r2SCAN meta-GGA gives an O vacancy with added F near the interface of amorphous Al2O3 on β-Ga2O3(-201) (1.4 Å into the amorphous Al2O3 from interface 1) (remark: one site in one model; a lower structure may be missing; not checked against measurements) a binding energy (positive if bound) relative to interstitial F 5.2 Å into the amorphous Al2O3 (Fermi level at the VBM of β-Ga2O3) of 3.85 eV and a binding energy (positive if bound) relative to interstitial F 5.2 Å into the amorphous Al2O3 (Fermi level at mid-gap of β-Ga2O3) of 3.85 eV.